Formula	System	Method	Remark	Result
gas-phase reaction HfCp(NMe2)3 + HF → HfCpF(NMe2)2 + HNMe2	-	r2SCAN-D4//PBE0-D3(BJ)	not checked against measurements	heat of reaction at 298 K (ΔH, negative if exothermic) -121.4 kJ mol⁻¹
gas-phase reaction Pb(OiPr)4 → PbH(OiPr)3 + Me2CO	-	r2SCAN-D4//PBE0-D3(BJ)	not checked against measurements	heat of reaction at 298 K (ΔH, negative if exothermic) 56.4 kJ mol⁻¹
the gas-phase reaction Si2H6 → 2 SiH3	-	PBE0-D3(BJ)	not checked against measurements	ΔH_rxn at 298 K 311.1 kJ mol⁻¹; ΔS_reaction (T = 298 K, P = 1 bar) 160 J/(mol K)
gas-phase conversion of BCl3 to BCl2OOH via protonolysis by H2O2 with release of HCl	-	PBE0-D3(BJ)//ωB97X-D3(BJ)	-	heat of reaction ΔH at 298 K -44.2 kJ mol⁻¹
gas-phase ligand exchange SiH(N(CH3)2)3 + AlH3 → SiH2(N(CH3)2)2 + AlH2(N(CH3)2)	-	ωB97M-V//ωB97X-D3(BJ)	not checked against measurements	heat of reaction ΔH at 298 K -24.2 kJ mol⁻¹; reaction Gibbs energy Δ_rG at 100 °C and 1 bar -34.8 kJ mol⁻¹; reaction Gibbs energy Δ_rG at 200 °C and 1 bar -38.1 kJ mol⁻¹; reaction Gibbs energy Δ_rG at 300 °C and 1 bar -41.4 kJ mol⁻¹; reaction Gibbs energy Δ_rG at 400 °C and 1 bar -44.7 kJ mol⁻¹
gas-phase reaction AlH(CH3)F → AlHF + CH3	-	CCSD(T)//PBE0-D3(BJ)	not checked against measurements	ΔH_rxn at 298 K 347.3 kJ mol⁻¹
gas-phase reaction Ir(EtCp)(CO)2 + NH3 → Ir(NH2)(CO)2 + EtCpH	-	CCSD(T)//PBE0-D3(BJ)	not checked against measurements	heat of reaction at 298 K (ΔH, negative if exothermic) 158.7 kJ mol⁻¹
the gas-phase reaction cyclo[CH(CH(CH3)2)CH2CH2CH(CH3)CH2CH2] → cyclo[CH(CH3)CH2CH2CH(CHCH3)CH2CH2] + CH3	-	ωB97M(2)//PBE0-D3(BJ)	not checked against measurements	ΔH_rxn at 298 K 365.7 kJ mol⁻¹
gas-phase reaction LaEt3 → LaHEt2 + C2H4	-	PBE0-D3(BJ)	not checked against measurements	heat of reaction at 298 K (ΔH, negative if exothermic) 134.2 kJ mol⁻¹; entropy of reaction, ΔS_rxn (T = 298 K, P = 1 bar) 159 J/(mol K)
gas-phase reaction SiH3(OPh) → SiH2 + phenol	-	PBE0-D3(BJ)	not checked against measurements	heat of reaction at 298 K (ΔH, negative if exothermic) 311.6 kJ mol⁻¹; entropy of reaction, ΔS_rxn (T = 298 K, P = 1 bar) 157 J/(mol K)
gas-phase reaction MoOF4 + Si(NH2)4 → MoO(NH2)F3 + SiF(NH2)3	second reactant: a molecular model of an amino group; surface modeled: silicon nitride	PW6B95-D3(BJ)//ωB97X-D3(BJ)	not checked against measurements	heat of reaction ΔH at 298 K -50.1 kJ mol⁻¹
the gas-phase addition MoO2I2 + NH3 → Mo(NH2O)(OH)I2	-	ωB97M-V//ωB97X-D3(BJ)	not checked against measurements	heat of reaction ΔH at 298 K 153.7 kJ mol⁻¹; reaction Gibbs energy Δ_rG at 100 °C and 1 bar 202.8 kJ mol⁻¹; reaction Gibbs energy Δ_rG at 200 °C and 1 bar 216.4 kJ mol⁻¹; reaction Gibbs energy Δ_rG at 300 °C and 1 bar 229.9 kJ mol⁻¹; reaction Gibbs energy Δ_rG at 400 °C and 1 bar 243.2 kJ mol⁻¹